Calculations on Sc3Al2N5 in I-4m2 with HSE06 yield an E_form of -1.61 eV/atom.
Calculations on Ta3Ag in Pm-3n with r2SCAN yield a Poisson's ratio from the Hill-averaged bulk and shear moduli of 0.369, a vL (polycrystal) of 4.200 km/s, a transverse sound velocity vt of the polycrystalline aggregate of 1.911 km/s and a θD from elastic constants of 246.0 K.
With MACE-MPA-0 (machine-learned potential), we obtain for tetragonal KHBr2 in I4/mcm, #140 (+3% shear strain between [001] and [100]) an energy difference ΔE with respect to the unstrained lattice of 0.371 meV/atom and a τ of 0.137 GPa.
Calculations on hexagonal TaNb2WS8 in P-6m2, #187 with r²SCAN+rVV10 yield an a of 3.293 Å, a cell parameter along the c axis of 24.67 Å, a ρ_calc of 5.786 g cm⁻³ and a nearest-neighbor distance averaged over all atoms of 2.456 Å.